First-principles data

monoclinic HfO<sub>2</sub> (P2<sub>1</sub>/c, monoclinic), Sn<sub>Hf</sub>-La<sub>Hf</sub> pair, in the q = -1 charge state by r2SCAN meta-GGA (remark: such values missed their lab check) => O 1s binding energy shift from the defect-free crystal in the initial-state approximation, for one atom 3.2 Å from the defect centre (lower value of 2 site types at this distance) -0.59 eV, initial-state O 1s core-level binding energy shift relative to the pristine crystal for an atom 3.2 Å from the defect center (higher value of 2 inequivalent site types at that distance) -0.52 eV, O 1s binding energy shift relative to defect-free bulk in the initial-state approximation (single atom 3.3 Å from the defect centre) -0.87 eV, O 1s binding energy shift relative to defect-free bulk in the initial-state approximation (single atom 3.5 Å from the defect centre) 0.15 eV, O 1s binding energy shift relative to defect-free bulk in the initial-state approximation (single atom 3.9 Å from the defect centre) 0.18 eV, O 1s binding energy shift relative to defect-free bulk in the initial-state approximation (single atom 4.0 Å from the defect centre) -0.42 eV
Al<sub>3</sub>Hf (I4/mmm, tetragonal), free-standing (112) nanofilm (thickness 0.23 nm), Al3Ti-type (D0₂₂), 1 atomic layer, at 300 K, current direction [1-10] by RPBE on rescaled r²SCAN geometries (remark: not checked against measurements; the relaxation wasn't fully converged; functionals differ widely on its moments) => Sharvin conductance per unit width 1.25 G₀/nm, area-normalized ballistic conductance 0.407 ×10¹⁵ S/m², area-normalized ballistic conductance relative to bulk 0.896, conductivity ratio σ/σ<sub>bulk</sub> assuming equal, constant relaxation times 0.413
a-InZnO (In:Zn = 2:1), Zn atom (bonded to 4 O; 3.74 Å from the defect) at an O vacancy holding two H (charge 0; as two H on metals; the missing O was bonded to 1 In and 2 Zn; nearest metals Zn at 2.0 Å, In at 2.1 Å, Zn at 2.3 Å, In at 3.4 Å and In at 3.4 Å) by LAK on r²SCAN geometries (remark: such values missed their lab check; a learned potential made the glass) => C_Q (e²qQ/h) of ⁶⁷Zn 14.1 MHz
Pd at the Σ13 (510)[001] symmetric tilt grain boundary in fcc Cu, one segregated atom for every 0.98 nm² of boundary by r2SCAN meta-GGA (remark: only its sign was checked against measurements) => change in ideal work of separation per segregant atom, Rice-Wang thermodynamic model, segregant remaining at its as-fractured site (negative if embrittling) 0.40 eV, work of separation with solute minus that without, per area (solute not moved to another surface site after cleavage) 0.07 J/m²
gas-phase ligand exchange PtH(CH<sub>3</sub>)(cod) + SiH<sub>4</sub> → PtH<sub>2</sub>(cod) + SiH<sub>3</sub>CH<sub>3</sub>, cod: 1,5-cyclooctadiene by PW6B95-D3(BJ)//ωB97X-D3(BJ) (remark: not checked against measurements) => ΔH of reaction at 298 K -40.3 kJ/mol
OH-terminated α-cristobalite SiO<sub>2</sub>(101) bearing 4.9 single Si–OH groups per square nanometer, C atom (in C8H17N2Ni; bonded to 2 N and C) of the adsorbed product of the step O-H* + Ni(iPr-amd)2 → O-Ni(iPr-amd)* + HiPr-amd (iPr-amd = N,N'-diisopropylacetamidinato), surface concentration Γ = 0.61 nm⁻² by HSE06 ΔSCF on r²SCAN+rVV10 geometries (remark: not checked against measurements; the product may have lower forms; less sure, as electrons probably drifted into a level that the hole pulls down) => ΔBE(C 1s) vs. gas-phase CH<sub>4</sub> (reference C bonded to 4 H) 1.84 eV
MoOCl<sub>3</sub> adsorbed on Mo(110) already carrying 3.6 C<sub>2</sub>H<sub>5</sub> adsorbates per square nanometre, in-plane cell area 1.12 nm² by RPBE//rev-vdW-DF2 (remark: the same calculation in rev-vdW-DF2 missed its lab check on clean surfaces; it may split as it lands) => ΔE<sub>ads</sub> (negative for stable adsorption) -2.04 eV
single V adatom on the Au(100) surface by transition-state theory on PBEsol with r²SCAN+rVV10's prefactor (remark: the same calculation in r2SCAN+rVV10 missed its lab check on barriers; the prefactor is assumed, and may be tenfold off) => per-path rate constant for adatom exchange with a surface atom at 25 °C 1.1e+09 s⁻¹, per-path rate constant for adatom exchange with a surface atom at 100 °C 6.2e+09 s⁻¹, per-path rate constant for adatom exchange with a surface atom at 250 °C 4.3e+10 s⁻¹, per-path rate constant for adatom exchange with a surface atom at 400 °C 1.3e+11 s⁻¹
amorphous In-Ga oxide (In:Ga = 2:1), O atom (bonded to 3 In at 2.05 to 2.09 Å), defect-free, quenched sample 3 by HSE06 on r²SCAN geometries (remark: such values missed their lab check; a learned potential made the glass) => ¹⁷O quadrupolar coupling constant C_Q 5.82 MHz
rutile GeO2 (P42/mnm), Al on Ge's site next to Si on Ge's site, in its lowest form at each charge by HSEsol (remark: not checked against measurements) => relaxation volume ΔV<sub>rel</sub> of the 0 charge state -3.9 Å^3
h-BN (P63/mmc), Al on B's site, at the measured lattice, charge -1, spin 1/2, about Cs symmetry, nucleus: N with 3 B at 1.43 to 1.49 Å, 1.49 Å from the atom with the most spin, mean of 2 alike by r²SCAN on HSE06 geometries (remark: this charge is never the stable one) => ¹⁴N nuclear quadrupole coupling constant -0.54 MHz, Voronoi atomic spin population ρ 0.042 electrons
aqueous Hf-O scission with F⁻ as the etching species (Hf(OH)<sub>3</sub>-OHf(OH)<sub>3</sub> cluster for HfO<sub>2</sub>), 2 additional explicit water molecules, 1 M etchant, pathway in which the metal first binds the incoming group by LC-ωPBE-D3(BJ)/SMD//B3LYP-D4 (remark: this method missed its lab check; the metal has fewer neighbors than in many solids, so may react far more easily than its film; the metal may hold too few waters; ωB97M-V's barriers on metals are below measured ones; forms with a further bridge, which can be much lower, were left out) => free energy of activation ΔG<sub>act</sub> (25 °C, max. rise from reactants or any prior minimum) 55.2 kJ/mol, log10 of the per-bond transition state theory rate in s⁻¹ at 25 °C in 1 M etchant 3.1
reactant complex of the gas-phase abstraction Ir(MeCp)(chd) + F → Ir(cyclo[C(CH2)CHCHCHCH])(chd) + HF, doublet; chd: 1,3-cyclohexadiene by ωB97X-D3(BJ) => C–H distance (bond broken in the reaction) 1.10 Å, Mayer bond order of the reaction's scissile C–H bond 0.95, distance between the F and H atoms that become bonded in the reaction 2.67 Å, fluorine-hydrogen bond order from Mayer analysis for the bond that the reaction forms 0.00
a 5-atom Au cluster on monolayer 1T-SnS2, lowest form found, unreacted with the surface by rev-vdW-DF2 (remark: the same calculation in r2SCAN+rVV10 missed its lab check) => formation energy per atom with respect to bulk metal 1.03 eV, mean adsorption energy per atom relative to free atoms (positive = exothermic) 2.34 eV, fragmentation energy, N → 3 + 2 atoms, both fragments adsorbed 1.23 eV
amorphous phase of In-Ga-Zn-O with 1:3:2 cation stoichiometry, O atom (bonded to 1 In, 1 Ga and 2 Zn; 2.90 Å from the defect) at an O vacancy (charge +2; the missing O was bonded to 1 In, 2 Ga and 1 Zn; nearest metals In at 2.1 Å, Zn at 2.3 Å, Ga at 2.4 Å, Ga at 2.4 Å and In at 2.8 Å) by r2SCAN meta-GGA (remark: not checked against measurements; a learned potential made the glass; without the cell's charged background, about 0.2 eV higher per unit of positive charge; with the core hole its sign may differ) => initial-state O 1s core-level binding energy shift relative to the O average in the defect-free film 0.32 eV, initial-state O 1s core-level binding energy shift relative to the same atom in the defect-free structure 0.04 eV
an NbOI2-type monolayer of NbOI2, at +4% strain along the metal-oxygen chain axis with the other axis held, relaxed from a polar start by PBEsol with spin-orbit coupling (remark: not checked against measurements) => valence band maximum relative to the vacuum above (at X) -5.219 eV, E<sub>CBM</sub>(Y) − E<sub>vac</sub> (top side) -4.157 eV
the reaction BOC(CH3)(CHC(CH3)(O))* → acac* + B* on Pt(111), acac: acetylacetonate by rev-vdW-DF2 (remark: not checked against measurements) => reaction energy with each species adsorbed separately 1.41 eV
cubic CaF<sub>2</sub>, point defect Y<sub>Ca</sub>, total magnetization (μB): 1 for q = 0, 0 for q = -1, metastable minimum for q = 0 by DD-r²SCAN (remark: one charge is never the lowest (negative U); a lower electronic state was found; such values missed their lab check) => 0 K emission peak width (FWHM) for capture of a VBM hole by the -1 charge state 0.59 eV
I-Ge(100) surface (2×1, 1 I on each dimer atom), etch step (*Ge)2(*GeI)GeI + H2O(g) → (*Ge)2(*GeI)Ge(OH) + HI(g) (H2O replacing I), simulation cell of 1.28 nm² by r²SCAN+rVV10 (remark: so low a frequency is only rough) => lower limit of the transition-state imaginary vibrational frequency 59 1/cm
a-GaZnO (Ga:Zn = 5:1), Ga atom (neighbours O at 1.82, 1.84 and 1.85 Å; H at 1.62 Å; nearest metal Ga at 3.11 Å; 1.62 Å from the defect) at an O vacancy holding one H (charge -1; as H on metal; the missing O was bonded to 3 Ga; nearest metals Ga at 1.8 Å, Ga at 1.8 Å, Ga at 2.5 Å, Ga at 3.4 Å and Ga at 3.7 Å) by HSE06 ΔSCF on r²SCAN geometries (remark: not checked against measurements; a learned potential made the glass; metals trap two of the electrons; without the cell's charged background, about 0.2 eV higher per unit of positive charge) => Ga 2p chemical shift in binding energy, referenced to the average of all Ga sites in the defect-free film -0.04 eV
SiGe (F-43m) at a substitutional V doping level of 7.3×10²⁰ cm⁻³ (Ge-site dopant fraction x = 3.12%), ordered alloy, neutral dopants in a periodic supercell, undoped r2SCAN lattice parameters by r2SCAN meta-GGA (remark: the same calculation in HSE06 missed its lab check) => Δm*<sub>opt</sub>/m*<sub>opt</sub> due to SOC (undoped host, rigid bands, same p) 8 %
(001)-oriented SnF<sub>4</sub> surface, ligand transfer F* + AlCl2(CH3) → Cl* + AlFCl(CH3), which hands Cl to a top Sn atom (originally bonded to 6 F), surface area of 1.65 nm² per cell by transition-state theory on HSE06-D3(BJ)//r²SCAN+rVV10 (remark: r2SCAN+rVV10 missed its lab check on barriers; a higher saddle may lie on the way; the products lie above the transition state) => log10 k (k in s⁻¹) at 150 °C, starting from the adsorbed state 8.6, log10 k (k in s⁻¹) at 250 °C, starting from the adsorbed state 9.3, log10 k (k in s⁻¹) at 350 °C, starting from the adsorbed state 9.9
gas-phase dissociative ionization e⁻ + MnCp(CO)2(PH3) → MnCp(CO)(PH3)⁺ + CO + 2 e⁻ by B2GP-PLYP-D3(BJ)//ωB97X-D3(BJ) (remark: not checked against measurements; a ground state's spin is unsure) => thermochemical onset at 0 K 9.31 eV
unpassivated GaP(110) surface, etch step (*P)2(*PH)GaBr → the surface without it + GaBr(g) (GaBr leaving; once the site has reacted with 1 HBr), surface area of 1.25 nm² per cell by RPBE//r²SCAN+rVV10 (remark: not checked against measurements; a spin crossing wasn't calculated; a structure isn't fully relaxed; it's only for a move to another site; its electronic state is in doubt; the saddle may be that of another motion) => activation energy E<sub>a</sub> 2.59 eV, reverse activation energy from the adsorbed products 1.26 eV
aqueous cleavage of the Si-O bond of the silicon oxynitride cluster model Si(NH<sub>2</sub>)(OH)<sub>2</sub>-OSiH<sub>3</sub> by two HF, 3 extra explicit H2O, [preassociated etchant] = 1 M, associative mechanism by PBE0-D3(BJ)/SMD//B3LYP-D4 (remark: this method missed its lab check) => Gibbs free energy of association of the separated reactants into the reactant complex at 25 °C -11.6 kJ/mol, free energy of activation from the separated reactants to the first transition state at 25 °C (Si–F bond formation with 2 hydrogen transfers) 12.2 kJ/mol, Gibbs free energy of the first intermediate (adduct) relative to the separated reactants at 25 °C -39.1 kJ/mol, free energy of the second transition state (Si-F bond formation with 3 hydrogen transfers) with respect to the isolated reactants at 25 °C 9.9 kJ/mol, second-intermediate free energy referenced to the free reactants (adduct, 25 °C) -33.0 kJ/mol, Gibbs free energy of TS3 (3 H transfers) relative to the separated reactants at 25 °C -13.4 kJ/mol
bare, unpassivated (0001) surface of the α polymorph of Al<sub>2</sub>O<sub>3</sub>, surface Al atom (bonded to 5 O; 0.7 Å below the adsorbate-free surface's top heavy atom) beside intact adsorbed SnCl4, surface concentration Γ = 0.73 nm⁻² by r²SCAN on r²SCAN+rVV10 geometries (remark: partly dissociated, with a bond stretched by over 18%; at best metastable, as a reacted form is lower) => Bader charge on Al in the ground state 2.48 e, Bader charge on core-ionised Al, counting the hole's positive charge 2.92 e
IrO(hfac) adsorbed on the Ir(100) surface, hfac: hexafluoroacetylacetonate by rev-vdW-DF2 => sum of net atomic Bader charges over the adsorbate -1.29 e, Δφ on adsorption at 1.86 nm² per adsorbate 0.08 eV, top harmonic vibrational frequency of the adsorbed species 3082 1/cm
diamond cubic Si (Fd-3m, cubic), Ni<sub>i</sub>-Al<sub>Si</sub> pair, charge -1, atom: Ni with 5 Si at 2.28 to 2.37 Å and 1 Al at 2.39 Å, part of the defect by r²SCAN ΔSCF (remark: such values missed their lab check, which had only other elements; one k-point can split like atoms by about 0.3 eV) => Ni 2p core-level binding energy shift relative to interstitial Ni in charge state 0 -0.50 eV, initial-state term of ΔE<sub>B</sub>(Ni 2p) (reference: interstitial Ni, defect charge 0) -0.46 eV, final-state relaxation contribution to the Ni 2p BE shift (reference: Ni interstitial at charge 0) -0.04 eV
Al<sub>3</sub>Ti (I4/mmm, tetragonal), free-standing (001) nanofilm (thickness 3.21 nm), tI8 D0₂₂ lattice, 15 layers thick, both surfaces Al-terminated by PBEsol on rescaled r²SCAN geometries (remark: this method missed its lab check on elements' work functions) => electron work function 4.24 eV
C on O's site with added H near the interface of amorphous SiO2 on amorphous InGaZnO4, 6.4 Å into the amorphous InGaZnO4 from interface 2 by HSE06 hybrid DFT (remark: one site in one model; one charge is only metastable; includes a wider rearrangement of the stack; an unsure charge correction; its depth differs with its charge; this method missed its lab check) => E<sub>t</sub> − E<sub>v</sub> (+7/+6), a-InGaZnO<sub>4</sub> 5.04 eV, E<sub>t</sub> − E<sub>v</sub> (+5/+4), a-InGaZnO<sub>4</sub> 4.65 eV
amorphous phase of In-Ga-Zn-O with 1:4:1 cation stoichiometry, O atom (neighbours Ga at 1.86 Å (which has 4 O), In at 2.05 Å (5 O), In at 2.16 Å (5 O)), quenched structure 7, no defects, broadening of 1 eV, energy axis shifted so the ZnO peak matches experiment by r²SCAN with half a core hole (remark: such values missed their lab check; a learned potential made the glass) => onset energy of the oxygen K-edge NEXAFS spectrum at the 0.25 Mb level 531.73 eV, E<sub>centroid</sub> (O K-edge XAS, 528–548 eV) 538.75 eV, photon energy of the 1st of 4 absorption maxima at the oxygen K edge 532.9 eV, absorption peak position E<sub>peak</sub> at the O K edge (peak 2 of 4) 535.1 eV, O K-edge photoabsorption peak location (no. 3 of 4) 536.7 eV, O K-edge NEXAFS peak position (4th of 4) 546.6 eV
Al<sub>4</sub>Sb<sub>3</sub>As (P-43m, cubic), point defect La<sub>Al</sub>, ordered alloy by r²SCAN+rVV10 with HSE06 band edges (remark: a charge may not be stable) => max. stable charge state q 1 e, lowest value of q among the stable charge states 0.00 e